DFT results

harmonic transition-state theory on optB88-vdW//rev-vdW-DF2 run on reaction Ru(CH3)Cp(CO)2* → Ru(CH3)Cp(CO)* + CO* on Ru(0001) (remark: the same calculation in rev-vdW-DF2 missed its lab check on barriers; the saddle has no imaginary mode on a rigid slab; it probably has a faster way to split) finished: log10 of the forward rate constant in s⁻¹ at 200 °C = 12.1, log10 of the forward rate constant in s⁻¹ at 300 °C = 12.3, log10 of the forward rate constant in s⁻¹ at 400 °C = 12.4, log10 of the reverse rate coefficient in s⁻¹ per surface site at 300 °C, for unit coverages of the reacting species = 6.4, log₁₀ of the surface reaction probability per collision from the gas phase at 300 °C = 0.0
HSE06 hybrid DFT run on alpha-quartz silicon dioxide (space group P3₂21, No. 154), Ag replacing Si (Ag_Si) finished: zero-phonon line energy E_ZPL for capture of a hole by the defect with charge -2 = 4.37 eV, lattice relaxation energy for hole capture by the -2 charge state = 0.95 eV, mean phonon energy Eph for capture of a hole by the -2 charge state = 92 meV, lower bound to the Huang-Rhys S factor for hole capture at a centre in charge state -2 = 10.4, classical hole capture barrier from the configuration coordinate diagram (initial charge -2) = 3.05 eV, PL peak position for radiative hole capture by the -2 charge state = 3.41 eV
r2SCAN ΔSCF on r2SCAN+rVV10 geometries run on bare (111)-oriented copper surface, surface Cu atom (bonded to 9 Cu, and to N of the adsorbate; 0.1 Å above the adsorbate-free surface's top heavy atom; one of 2 alike) beside intact adsorbed benzotriazole, θ = 1.14 nm⁻² (remark: its lab check passed, but had no case like this) finished: Cu 2p3/2 binding energy (referenced to the Fermi level, calibrated to one measured line) = 932.64 eV, Cu 2p3/2 BE shift from the substrate signal = -0.16 eV, Cu 2p3/2 BE shift from the substrate line (initial-state part only) = -0.13 eV, final-state term of ΔEB(Cu 2p3/2) relative to the substrate peak = -0.03 eV
ωB97M-V//ωB97X-D3(BJ) run on gas-phase dissociation GeMe2Et⁻ → GeMe2 + C2H5⁻ (remark: not checked against measurements; a structure keeps a stray imaginary mode) finished: dissociation energy at 0 K = 3.34 eV
DD-PBE0 on r2SCAN geometries run on bismuth interstitial in amorphous Si₃N₄, Fermi energy at midgap (remark: not checked against measurements; a learned potential made the glass; the guest binds to a flaw of the glass in some cells) finished: preferred charge state = 1 e
r2SCAN-D4//ωB97X-D3(BJ) run on reaction AlCl(NH₃)(g) → Al(NH₃)(g) + Cl(g) (remark: not checked against measurements; a structure keeps a stray imaginary mode) finished: bond strength (BDE, 0 K) = 5.09 eV
r2SCAN meta-GGA run on elemental silicon-I, complex of C at a substitutional site and a monovacancy (C_Si–V_Si), net magnetization 0 μB (q = 0), 1 μB (q = -1) (remark: the spin is unsure; may be a broken-symmetry spin state; such values missed their lab check) finished: structural relaxation energy of the q = 0 state from the atomic positions of the q = -1 state = 0.08 eV, Huang–Rhys S of the final charge state 0 after a vertical transition at the geometry of charge state -1 = 2.4, effective harmonic phonon energy of the q = 0 potential energy curve in the 0/-1 configuration coordinate diagram = 32 meV, structural relaxation energy of the q = -1 state from the atomic positions of the q = 0 state = 0.08 eV, Huang–Rhys S of the final charge state -1 after a vertical transition at the geometry of charge state 0 = 2.4, effective harmonic phonon energy of the q = -1 potential energy curve in the 0/-1 configuration coordinate diagram = 33 meV
r2SCAN meta-GGA run on fcc Rh Σ9 (221)[11̄0] symmetrical tilt grain boundary with Co impurity, Rh-site substitution, d = 3.6 Å from the GB plane, GB area per solute 0.87 nm² (remark: this method missed its lab check) finished: segregation energy relative to a substitutional site in bulk Rh (negative = favorable segregation) = -0.08 eV
ωB97M-V/SMD//B3LYP-D4 run on intermediate in the aqueous cleavage of the Si-P bond of SiH2(OH)-PH2 (a cluster model of phosphorus-doped silicon) by HF, 3 further explicit waters, etchant at 1 mol/L, associative path; at this point: adduct finished: Wiberg bond index of the Si–P bond to the leaving group = 0.89, net atomic charge of the silicon centre from intrinsic atomic orbitals = 1.09 e, charge of the departing P atom in the intrinsic atomic orbital basis = -0.21 e, Si-F WBO (newly formed bond) = 0.37
r2SCAN meta-GGA run on 4H-carborundum, complex of B replacing C and O replacing C (B_C–O_C), 4H polytype, charge +1, Cs symmetry, atom: the defect's O, with 4 Si as neighbours finished: largest principal self-force constant with all other atoms frozen = 11.5 eV/Å², on-site force constant along the intermediate principal axis (all other atoms fixed) = 10.1 eV/Å², on-site force constant along the softest direction (all other atoms fixed) = 7.74 eV/Å²
rev-vdW-DF2//r2SCAN+rVV10 run on ScF₃(100) surface at its five-coordinated site, reaction ScCl* + F* + HCl(g) → ScCl2* + HF(g) at a top Sc atom (originally bonded to 5 F), 1.62 nm² supercell (remark: not checked against measurements; a state may be metastable) finished: reaction energy of the ligand uptake step = 0.43 eV
r2SCAN meta-GGA run on stannite-type Cu₂HgSnTe₄, cell and coordinates from the r²SCAN meta-GGA (remark: without dispersion, so weakly bound layers or chains may lie too far apart; its Fermi surface is small, so slight doping could change this greatly; it has a gap, or nearly one, in some functional, so may be no metal) finished: ballistic conductance per unit area across the (001) plane = 0.00781 ×10¹⁵ S/m², ballistic conductance per unit area across the (100) plane = 0.00823 ×10¹⁵ S/m², ballistic conductance per unit area across the (110) plane = 0.00848 ×10¹⁵ S/m², ballistic conductance per unit area across the (101) plane = 0.00831 ×10¹⁵ S/m², ballistic conductance per unit area across the (111) plane = 0.00847 ×10¹⁵ S/m²
transition-state theory on r2SCAN+rVV10 (no better than guessing on published processes) run on pristine Ru(0001) against a methylated amorphous SiO₂ model of SiOCH bearing 2.8 Si-CH₃ and 1.4 OH groups per nm², initial uptake of tricarbonyl(trimethylenemethane)ruthenium after the inhibitor 1-hexyne (100 Pa; a layer with a one-molecule gap in each cell wherever it stays), 10 Pa precursor partial pressure (remark: this method missed its lab check on sticking probabilities; first steps on ideal surfaces, not a film's selectivity; one patch of a glass that a learned potential made; the limits are for a further step that takes 1 s or no time; the slab may have a lower form; this approach missed its lab check on selectivity; uptake on Ru(0001) is rough; uptake on SiOCH may be too low) finished: log10 uptake-rate ratio, Ru(0001) over SiOCH, at 250 °C (lower bound) = -14.2, log10 uptake-rate ratio, Ru(0001) over SiOCH, at 350 °C (lower bound) = -12.0, upper limit of log10 of the uptake rate on Ru(0001) over that on SiOCH at 250 °C = -12.8, upper limit of log10 of the uptake rate on Ru(0001) over that on SiOCH at 350 °C = -8.7
transition-state theory on r2SCAN+rVV10 run on a-HfO₂ slab with 6.7 surface OH per nm², reaction CH3S* + H* → MeSH at a full inhibitor layer of methanethiol (bound by MeSH + OH* → CH3S* + H2O; 3.3 per nm²), surface cell area 1.19 nm² (remark: this method missed its lab check on layers' densities and losses; an unconfirmed saddle; one patch of a glass that a learned potential made; with estimated vibrations) finished: log10(r_net / s⁻¹) per site at 150 °C, competing reactions neglected = -7.4, log10(r_net / s⁻¹) per site at 250 °C, competing reactions neglected = -2.7, log10(r_net / s⁻¹) per site at 350 °C, competing reactions neglected = 0.4, log10(r_net / s⁻¹) per site at 450 °C, competing reactions neglected = 2.7
r2SCAN meta-GGA run on amorphous InGaZnO4 (cooled at 270 K/ps), O atom (bonded to 2 In and 1 Zn; to 2 In and 2 Zn without the defect; 3.56 Å from the defect) at interstitial H (charge -1; as H on metal; nearest metals In at 1.8 Å, Zn at 2.1 Å, In at 2.8 Å, Ga at 3.1 Å and Zn at 3.3 Å) (remark: such values missed their lab check; a learned potential made the glass; usually not the lowest form at this charge; includes a lasting rearrangement of the glass) finished: ¹⁷O quadrupole coupling C_Q (eQV_zz/h) = 3.45 MHz, quadrupole asymmetry parameter η = 0.88
rev-vdW-DF2 run on Ni(CO)₄ adsorbed on the C₂H₅-precovered (4.3 nm⁻²), Al/Ni-terminated NiAl(110) surface, supercell area of 0.94 nm² finished: r(Ni–C) within the adsorbate = 1.81 Å, r(C–O) within the adsorbate = 1.15 Å
DD-PBE0 on r2SCAN+rVV10 geometries run on Ruddlesden-Popper Sr3Ti2O7 with 2 La for Sr and 2 Sc for Ti in 2 formula units, lowest arrangement found, stress-free, space group P-1 (remark: not checked against measurements) finished: calculated band gap = 4.88 eV
r2SCAN meta-GGA run on polar orthorhombic (Pca21) HfO2 with Dy on 12.5% of the cation sites and compensating vacancies on 3.12% of the O sites, stress-free, one quasi-random Hf28Dy4O62 cell (remark: not checked against measurements) finished: a-axis lattice constant = 5.266 Å, unit-cell parameter b = 5.071 Å, unit-cell edge c = 5.126 Å
rev-vdW-DF2 run on Al(Me-AMD)(C₂H₅)₂ adsorbed on Al/Co-terminated CoAl(110), Me-amd: N,N'-dimethylacetamidinate (remark: this method missed its lab check on binding energies) finished: Gibbs free energy change on adsorption (harmonic) at 200 °C and 10 Pa = -0.24 eV, Gibbs free energy change on adsorption (harmonic) at 300 °C and 10 Pa = 0.11 eV, Gibbs free energy change on adsorption (harmonic) at 400 °C and 10 Pa = 0.46 eV
optB88-vdW//rev-vdW-DF2 run on layer of Al adatoms on the (111) surface of Mo, supercell area of 1.2 nm² (remark: not checked against measurements) finished: mean energy of formation per adsorbate from Al(s) at 0.8 per nm² = -1.38 eV, mean energy of formation per adsorbate from Al(s) at 5.8 per nm² = -1.41 eV, mean energy of formation per adsorbate from Al(s) at 6.7 per nm² = -1.35 eV, mean energy of formation per adsorbate from Al(s) at 8.3 per nm² = -1.24 eV, mean energy of formation per adsorbate from Al(s) at 11.6 per nm² = -1.04 eV, mean energy of formation per adsorbate from Al(s) at 14.1 per nm² = -0.95 eV
TASK run on O vacancy near the interface of the (001) face of monoclinic HfO₂ on amorphous SiO₂, 0.6 Å deep in the a-SiO₂ layer measured from interface 1, bonded to 1 Hf and 1 Si (remark: one site in one model; one charge is only metastable; the same calculation in HSE06 missed its lab check) finished: E(-1/-2) − Ev, m-HfO₂ = 5.88 eV
r2SCAN + T-matrix run on cubic carbon (space group Fd3̄m, No. 227), N at a substitutional site (N_C), net charge +1 e (remark: not checked against measurements) finished: resonant frequency of phonon–defect scattering = 28 THz
CCSD(T)//ωB97X-D3(BJ) run on reaction WH₂Cl₂(g) → WH₂Cl(g) + Cl(g) (remark: not checked against measurements) finished: bond strength (BDE, 0 K) = 4.41 eV
r2SCAN+rVV10 run on tetragonal P42/nmc phase of Hf₀.₅Zr₀.₅O₂ with Ga (6.25% of cation sites) and Sc (6.25% of cation sites), charge-balanced by vacancies on 3.12% of the O sublattice, fully relaxed Hf₁₄Zr₁₄Ga₂Sc₂O₆₂ supercell, one special quasi-random structure finished: mass per unit volume = 7.931 g/cm^3, effective polar phonon frequency ω_eff = 256 1/cm